Task: estimate the HSE06 result for Mn on Ga's site next to a vacancy of Ga in wurtzite GaN (P63mc) (charge +1, spin 2, about C1 symmetry, nucleus: Ga with 4 N at 1.92 to 1.95 Å, 5.57 Å from the atom with the most spin) (remark: a state with opposed spins is lower; the ground state is unsure).
Answer: quadrupole coupling eQVzz/h of ⁶⁹Ga 11.8 MHz, field-gradient asymmetry η 0.66, net spin on the atom (in its Voronoi cell) -0.005 electrons, net s spin on the atom (in its PAW sphere) -0.006 electrons, net p spin on the atom (in its PAW sphere) -0.011 electrons and net d spin on the atom (in its PAW sphere) 0.009 electrons